Crystal, System, Theory, Remark, Bond length d(O-Sn) [Å], Surface–adsorbate O–Ga bond length [Å]
hydroxylated rutile SnO2(110) with surface densities of 4.7 terminal and 4.7 bridging OH per nm², "surface O atom (bonded to 2 Sn, and to Ga of the adsorbate; 0.7 Å below the adsorbate-free surface's top heavy atom) beside the adsorbed product of the step O-GaEt2* + H2O → O-GaEt(OH)* + C2H6 (earlier: GaEt3 binds at O-H and loses Et as C2H6), 0.78 nm⁻² coverage", r²SCAN+rVV10, the product may have lower forms, 2.06, 1.91